Ni3In7 (Im-3m), neutral indium monovacancy (V(In)) (7-fold site), 40-atom cell, Ni-rich
functional: hybrid DFT (HSE06)
remark: doubtful: it includes the strain energy of another functional's geometry
E_f: 0.9 eV